DFT results

Within WC, tetragonal Ni₄MnGe₃ [I4/mmm, #139] (remark: doubtful) is found to have a density of states within about 0.2 eV of the Fermi energy of 1.185 states/eV per atom.